Calculated properties

transition-state theory on r2SCAN+rVV10 run on clean Mo(110) surface, reaction Ru(EtCp)2 → Ru(EtCp)* + EtCp* (Ru(EtCp)2 = bis(ethylcyclopentadienyl)ruthenium) at a full inhibitor layer of butanethiol (bound by BuSH → C4H9S* + ½ H2; 5.9 per nm²), less one molecule per cell,, 1.54 nm² supercell, gas pressure 10 Pa (remark: not checked against measurements; a product has no bond to the surface, and might desorb; from a constrained structure, not a true saddle; the inhibitors move aside, over an unknown barrier; the top may be a constrained point on the way into the layer; with estimated vibrations) finished: log10 of the net rate per site in s⁻¹, ignoring competing reactions (150 °C) = -30.3, log10 of the net rate per site in s⁻¹, ignoring competing reactions (250 °C) = -24.8, log10 of the net rate per site in s⁻¹, ignoring competing reactions (350 °C) = -21.0
B3LYP-D4/C-PCM with 12 explicit outer waters run on aqueous CH4N2S, singlet; ligand, in any protonation state: thiourea (remark: a structure keeps a stray imaginary mode) finished: mean number of hydrogen bonds donated to the outer waters = 2, mean number of hydrogen bonds accepted from the outer waters = 2.3
rev-vdW-DF2 run on Si-terminated C49-TiSi2(021) slab (cell edges a < c < b) with adsorbed SiClI3 (remark: some starts fell apart, so it may be short-lived) finished: zero-point energy change on adsorption = 0.01 eV, net Bader charge on the adsorbate = -0.02 e, work function change on adsorption (one adsorbate per 1.36 nm²) = -0.06 eV, highest harmonic wavenumber of the adsorbate = 534 cm-1
PBE0-D3(BJ)//ωB97X-D3(BJ) run on gas-phase dissociative electron attachment e⁻ + InEt2(hmds) → InEt(hmds) + C2H5⁻, hmds: bis(trimethylsilyl)amido (remark: not checked against measurements) finished: thermochemical threshold energy at 0 K = 2.74 eV